r2SCAN run on InP (indium phosphide), O_P–O_P center, charge +2, C2v symmetry, local vibrational mode: the highest of 6, shared by the defect's O and O (remark: the structure may be metastable in r2SCAN) finished: isotope shift of the harmonic wavenumber (¹⁸O in place of ¹⁶O at both of the defect's O) = -22.1 cm-1
r2SCAN run on GaN (gallium nitride), Li_Ga–Sc_Ga center, charge -2, Cs symmetry, local vibrational mode: the 8th highest of 9, in a phonon gap (remark: its lab check passed, but had no case like this) finished: isotope shift of the harmonic wavenumber (⁶Li in place of ⁷Li at the defect's Li) = 8.0 cm-1